Simulation summary

TaV5 (Cmmm), on the lattice of TaW5 / PBEsol / density of states within about 0.2 eV of the Fermi level 1.975 states/eV per atom / Drude plasma energy (mean over directions) 5.697 eV / resistivity times mean free path, ρλ (mean over directions) 5.109 10⁻¹⁶ Ω m²
Al6CuIr2 (P-3m1, trigonal) / PBEsol / density of states within about 0.2 eV of the Fermi level 0.425 states/eV per atom / shear modulus (Hill average) 39.17 GPa / Young's modulus (Hill average) 106.4 GPa / elastic constant C11 178.6 GPa / elastic constant C12 100.0 GPa / elastic constant C13 96.09 GPa